First-principles data

| Compound | Symmetry | System | Functional | D(E_F) [states/eV per atom] | Near-E_F spin polarization [%] | Maximum local spin moment [Bohr magnetons] |
|---|---|---|---|---|---|---|
| WVS2Te2 | P3m1 | under biaxial strain of +4.5% in the (0001) plane, other dimensions fixed | DFT-LDA | 0.516 | -68.94 | 0.548 |